DFT results

ScPdCu2Ni2 in Imm2 by HSE06 (remark: doubtful: it includes the strain energy of another functional's geometry) -> energy of mixing from ScPdNi4 and ScPdCu4 in the F-43m structure -21.36 meV/atom